{"compound": "AgFe(CO3)(SeO3)", "space_group": "R3, No. 146", "method": "r2SCAN+U", "largest atom-resolved magnetic moment [μB]": 4.00, "saturation magnetisation μ_0M_s [T]": 0.00, "energy gain of the FM state over the most stable alternative spin configuration [meV per magnetic atom]": -14}
{"compound": "Ga2SiSe4", "space_group": "I222, No. 23", "method": "r2SCAN+rVV10", "ρ_calc [g cm⁻³]": 4.44, "decomposition energy (negative if stable) [meV/atom]": 119, "cohesive energy [eV atom⁻¹]": 3.58}
{"compound": "(103) InBN2 surface", "space_group": "I-42d, No. 122", "method": "DFT-r2SCAN", "remark": "may be polar", "surface energy σ [J m⁻²]": 1.5}
{"compound": "Ir2Ga2Sn", "space_group": "P63/mmc, No. 194", "method": "DFT-r2SCAN", "ρ_calc [g cm⁻³]": 11.95, "cohesive energy [eV atom⁻¹]": 4.93, "DOS(EF) [per eV per atom]": 0.391}
{"compound": "CuZn2InS4", "space_group": "I-4, No. 82", "method": "DFT-r2SCAN", "ρ_calc [g cm⁻³]": 4.46, "decomposition energy (negative if stable) [meV/atom]": 4, "cohesive energy [eV atom⁻¹]": 3.43}
{"compound": "Na2ScSbTe4", "space_group": "P2/m", "method": "r2SCAN+rVV10", "ρ_calc [g cm⁻³]": 5.03, "decomposition energy (negative if stable) [meV/atom]": 2, "cohesive energy [eV atom⁻¹]": 3.38}
{"compound": "Cs2Bi6O3S6Cl2", "space_group": "C2/m", "method": "r2SCAN+rVV10", "ρ_calc [g cm⁻³]": 6.46, "decomposition energy (negative if stable) [meV/atom]": 39, "cohesive energy [eV atom⁻¹]": 3.52}
{"compound": "Nb3SeS3", "space_group": "P63/m, No. 176", "method": "r2SCAN+rVV10, at 300 K with vibrations", "phonon-corrected volume V at 300 K from the r2SCAN meta-GGA [Å3/atom]": 20.46}
{"compound": "MgMoN2", "space_group": "P-6m2", "method": "r2SCANh", "calculated band gap Eg [eV]": 0.8}
{"compound": "In31MoSe40S8", "space_group": "P1", "method": "r2SCAN+rVV10", "ρ_calc [g cm⁻³]": 5.86, "decomposition energy (negative if stable) [meV/atom]": 81, "cohesive energy [eV atom⁻¹]": 3.38, "DOS(EF) [per eV per atom]": 0.00}
{"compound": "YSc2Ge6SbTe12", "space_group": "C2/m", "system": "(111) surface", "method": "DFT-r2SCAN", "surface energy σ [J m⁻²]": 0.3}
{"compound": "CaIrSi", "space_group": "P4/nmm", "system": "(001) surface", "method": "DFT-r2SCAN", "E_vac − EF [eV]": 2.5}
{"compound": "CsY6Ni3Si3Cl6", "space_group": "P-62m, No. 189", "method": "r2SCAN+rVV10", "remark": "the magnetic order is undecided", "largest atom-resolved magnetic moment [μB]": 0.09, "saturation magnetisation μ_0M_s [T]": 0.03, "Fermi-level spin polarization magnitude [%]": 22, "energy gain of the FM state over the most stable alternative spin configuration [meV per magnetic atom]": 0.0}
{"compound": "BaCuGeO", "space_group": "P4/nmm", "method": "r2SCAN+rVV10", "volume [Å3/atom]": 18}
{"compound": "ordered Mg0.5Zn0.5O", "space_group": "Pbam, No. 55", "method": "DFT-r2SCAN", "bulk modulus [GPa]": 128}
{"compound": "Mo2O3", "space_group": "Pbcn", "method": "r2SCAN+U", "ρ_calc [g cm⁻³]": 6.86, "decomposition energy (negative if stable) [meV/atom]": 20}
{"compound": "Zn3Se2S", "space_group": "Cc, No. 9", "system": "Li_Zn", "method": "a hydrogen-like model (on r2SCAN+rVV10's band mass)", "remark": "a hydrogen-like estimate", "depth of the defect's deepest level from the nearer band edge [eV]": 0.09, "dopant acceptor ionization energy EA − EV [eV]": 0.09}
{"compound": "K2AgSbS4", "space_group": "I-4, No. 82", "method": "r2SCAN+rVV10", "magnetic moment [μ_B/atom]": 0.0}
{"compound": "LiMg6GaTe8", "space_group": "F-43m, No. 216", "method": "r2SCAN+rVV10", "ρ_calc [g cm⁻³]": 3.98, "decomposition energy (negative if stable) [meV/atom]": 37, "cohesive energy [eV atom⁻¹]": 3.14}
{"compound": "KMo4C14S8", "space_group": "P3", "method": "r2SCAN+rVV10", "calculated band gap Eg [eV]": 0.0}
{"compound": "(001) BaMgPt surface", "space_group": "P4/nmm, No. 129", "method": "RPBE", "Ead of H using RPBE [eV]": -0.31}
{"compound": "Pd9Au2Hg2InSb2", "space_group": "Amm2, No. 38", "method": "DFT-r2SCAN", "volume [Å3/atom]": 18}
{"compound": "NaCu3O4", "space_group": "Pm-3n", "system": "(211) surface, slab: large", "method": "DFT-r2SCAN", "E_ads(F) from r2SCAN [eV]": 0.25}
{"compound": "Ag2BiO4", "space_group": "C2/c", "method": "DFT-r2SCAN", "modulus of elasticity in shear [GPa]": 40, "elastic modulus [GPa]": 109}
{"compound": "Ti2O3", "space_group": "Immm", "system": "(103) surface, on: cation, u: Ti 2.5", "method": "r2SCAN+U with 2.5 eV on Ti", "energy of adsorption of CO at a metal or metalloid ion site [eV]": -0.75}
{"compound": "Pt7Ge", "space_group": "Fm-3m", "method": "DFT-r2SCAN", "ΔEf [eV atom⁻¹]": -0.1}
{"compound": "Nd2Ti2O7", "space_group": "Fd-3m", "system": "neutral O vacancy", "method": "DFT-r2SCAN", "remark": "4f moments left out", "net magnetic moment of the vacancy supercell relative to the pristine supercell [μB]": 0.00}
{"compound": "(10-12) Y5Si3C surface", "space_group": "P63/mcm, No. 193", "method": "DFT-r2SCAN", "surface energy σ [J m⁻²]": 1.1}
{"compound": "V2Mo2O11", "space_group": "P-1, No. 2", "method": "DFT-HSE06", "calculated lowest direct bandgap [eV]": 2.72}
{"compound": "YSbO3", "space_group": "P21/c", "method": "DFT-r2SCAN", "modulus of elasticity in shear [GPa]": 24, "elastic modulus [GPa]": 57}
{"compound": "(105) SrPt2As2 surface", "space_group": "I4/mmm, No. 139", "method": "DFT-r2SCAN", "remark": "perhaps lowered by a distortion", "surface energy σ [J m⁻²]": 0.4}
{"compound": "Li4CdGe2TeSe6", "space_group": "Cc, No. 9", "method": "DFT-HSE06", "calculated lowest direct bandgap [eV]": 2.69, "bandgap calculated with spin–orbit coupling (SOC) [eV]": 2.54}